{"formula": "methylated amorphous SiO2 as a model for SiOCH, with 2.8 Si–CH3 nm⁻² and 1.4 OH nm⁻²", "case": "reaction O-H* + SiH(NMe2)3 → O-SiH(NMe2)2* + HNMe2 (SiH(NMe2)3 = tris(dimethylamino)silane), at a gas pressure of 10 Pa, in a 1.45 nm² simulation cell", "xc": "transition-state theory on optB88-vdW//r²SCAN+rVV10", "remark": "r2SCAN+rVV10 missed its lab check on sticking probabilities; a higher saddle may lie on the way; one patch of a glass that a learned potential made; the slab may have a lower form", "log10 of the net rate per site in s⁻¹, ignoring competing reactions (150 °C)": 2.4, "log10 of the net rate per site in s⁻¹, ignoring competing reactions (250 °C)": 1.3, "log10 of the net rate per site in s⁻¹, ignoring competing reactions (350 °C)": 0.6, "log10 of the net rate per site in s⁻¹, ignoring competing reactions (450 °C)": 0.1}
{"formula": "amorphous Si3N4 with 4.3 NH2 and 4.3 NH per nm²", "case": "reaction N-H* + HfCp(NMe2)3 → N-Hf(C5H5)(NMe2)2* + HNMe2 (HfCp(NMe2)3 = (cyclopentadienyl)tris(dimethylamido)hafnium) at a full inhibitor layer of pivalic acid (bound by tBuCOOH + NH2* → C5H9O2* + NH3; 3.4 per nm²), less one molecule per cell,, 1.16 nm² cell, gas at 10 Pa", "xc": "transition-state theory on r²SCAN+rVV10", "remark": "not checked against measurements; from a constrained structure, not a true saddle; its edge-sharing tetrahedra may be unusually reactive; one patch of a glass that a learned potential made; the final products' energy is unknown; the slab has a lower form; with estimated vibrations", "log10 of the net rate per site in s⁻¹, ignoring competing reactions (150 °C)": -40.5, "log10 of the net rate per site in s⁻¹, ignoring competing reactions (250 °C)": -33.6, "log10 of the net rate per site in s⁻¹, ignoring competing reactions (350 °C)": -28.9}
{"formula": "hydroxylated m-ZrO2(-111) surface (4.5 bridging OH/nm²)", "case": "reaction O-H* + Hf(NMe2)4 → O-Hf(NMe2)3* + HNMe2 (Hf(NMe2)4 = tetrakis(dimethylamido)hafnium) at a full inhibitor layer of bis(dimethylamino)dimethylsilane (bound by SiMe2(NMe2)2 + H* → SiC4H12N* + C2H7N; 2.3 per nm²), less one molecule per cell,, at a gas pressure of 10 Pa, in a 1.33 nm² simulation cell", "xc": "transition-state theory on optB88-vdW//r²SCAN+rVV10", "remark": "not checked against measurements; with estimated vibrations", "log10 of the net rate per site in s⁻¹, ignoring competing reactions (150 °C)": 4.1, "log10 of the net rate per site in s⁻¹, ignoring competing reactions (250 °C)": 4.1, "log10 of the net rate per site in s⁻¹, ignoring competing reactions (350 °C)": 3.1}
{"formula": "bare (100) face of TiN", "case": "reaction [C4H9O3P]H* + MoO2Cl2 → [C4H9O3P]MoOCl2(OH)* at a full inhibitor layer of butylphosphonic acid (bound by BuPO3H2 → PC4H10O3* + ½ H2; 5.6 per nm²), at a gas pressure of 10 Pa, in a 1.78 nm² simulation cell", "xc": "transition-state theory on rev-vdW-DF2//r²SCAN+rVV10", "remark": "not checked against measurements; a higher saddle may lie on the way; the product can fall back, so it assumes a further step that takes 1 s; with estimated vibrations", "log10 of the net rate per site in s⁻¹, ignoring competing reactions (250 °C)": -39.1, "log10 of the net rate per site in s⁻¹, ignoring competing reactions (400 °C)": -33.8, "log10 of the net rate per site in s⁻¹, ignoring competing reactions (550 °C)": -30.4}